Calculated properties

Pt3Cd3Sn2 (Pmm2, #25) by PBE => formation energy -0.15 eV/atom